DFT results

WC predicts that Pt$_2$AgSn$_4$ (R$\bar{3}$m, rhombohedral) has a D(E) averaged from about 0.2 eV below to about 0.2 eV above E$_F$ of 0.342 states/eV per atom. HSE06+D3(BJ) gives C$_{30}$H$_{20}$OTe (P$\bar{1}$, triclinic) (remark: doubtful: it includes the strain energy of another functional's geometry) a formation energy per atom of 0.0 eV/atom. hybrid DFT (HSE06) predicts that MoNi$_7$ (P$\bar{6}$m2, hexagonal) has a volume per atom of 11 Å3/atom. DFT (PBEsol) gives PbGe$_7$SeTe$_7$ (Cm, monoclinic) a volume per atom of 27 Å3/atom. r2SCAN+D3(BJ) predicts that SnH$_3$BrClF (Pnma, orthorhombic) has a formation energy per atom of -0.4 eV/atom. PET-OMAD-S (machine-learned potential) gives Rb$_2$LiI$_3$Br$_6$ (C2/m, monoclinic) a formation energy per atom of -1.0 eV/atom. DFT (r2SCAN) gives CsMg3ZnPAs2 (Pmm2) a formation energy per atom of -0.7 eV/atom. DFT (r2SCAN) gives Nb$_4$MnRu (Pmmn, orthorhombic) a cell parameter a of 3.153 Å, a lattice constant b of 4.503 Å, a unit-cell edge length c of 13.53 Å, a crystal density of 9.122 g/cm³ and a mean nearest-neighbour distance of 2.684 Å. EAM (force field) gives Pt4PdNi7 (P-1) a bulk modulus K of 202 GPa. DFT (PBEsol) predicts that Cs$_2$PdCdBr$_6$ (I4/mmm, tetragonal) has a Debye temperature derived from elastic moduli of 139.1 K. BEEF-vdW gives Na$_2$HgBr$_4$ (Cmmm, orthorhombic) a formation energy per atom of -1.2 eV/atom. DFT (r2SCAN) predicts that Ni$_2$Cu$_2$Sn$_3$ (Amm2, orthorhombic) has a volume per atom of 17 Å3/atom. GFN1-xTB (tight binding) predicts that Pd$_7$Cd (Fm$\bar{3}$m, cubic) (under biaxial strain of -1.2% in the (110) plane) has an E$_{strained}$ − E$_{unstrained}$ of 1.104 meV atom⁻¹ and an average in-plane normal stress (+ tensile, − compressive) of -1.345 GPa. DFT (PBEsol) gives Zr$_3$Ni$_4$Ge$_4$ (Immm, orthorhombic) a D(E) averaged from about 0.4 eV below to about 0.4 eV above E$_F$ of 0.439 states/eV per atom. rVV10 predicts that RbPaF$_6$ (Cmme, orthorhombic) (remark: doubtful) has a directional harmonic mean hole mass ⟨1/m$_h$*⟩⁻¹ of 4.682 m_e. PET-OMat-S (machine-learned potential) predicts that BiTlF$_6$ (Fm$\bar{3}$m, cubic) (+2.4% uniaxial strain parallel to [001]) has an E$_{strained}$ − E$_{unstrained}$ of 5.976 meV atom⁻¹ and an axial stress under uniaxial loading (tensile positive) of 3.461 GPa. PBEsol+DMFT predicts that MnIrCoSn (F$\bar{4}$3m, cubic) has a largest screened d-shell local moment in the paramagnetic phase of 3.767 μ_B and a maximum equal-time d-shell moment of 3.892 μ_B. DFT (PBEsol) predicts that Fr$_3$KBr$_4$ (Cmmm, orthorhombic) (remark: without LO-TO splitting) has an ω$_{max}$(Γ) of 93 1/cm. vdW-DF-C09 predicts that Fe$_6$GaAl$_5$ (Cmmm, orthorhombic) (spin-paired calculation) has a D(E) averaged from about 0.4 eV below to about 0.4 eV above E$_F$ of 1.367 states/eV per atom. hybrid DFT (HSE06) gives VO$_2$ (C2/m, monoclinic) a maximum atom-resolved spin moment of 0.909 μ_B. DFT (PBEsol) gives Hf$_5$Tl$_2$N$_3$ (R$\bar{3}$m, rhombohedral) a volume per atom of 15 Å3/atom. rVV10 predicts that AsOI (P$\bar{1}$, triclinic) has a volume per atom of 25 Å3/atom. DFT (PBEsol) predicts that Y$_4$Co$_3$Zn (Pmm2, orthorhombic) (+1% equibiaxial strain in (010), other strain components zero) has a calculated VBM–CBM gap of 0.0 eV. DFT (PBEsol) predicts that Tl$_2$SnCl$_6$ (Fm$\bar{3}$m, cubic) (+1.5% equibiaxial strain in (001), other strain components zero) (remark: without LO-TO splitting) has an ω$_{max}$(Γ) of 303 1/cm.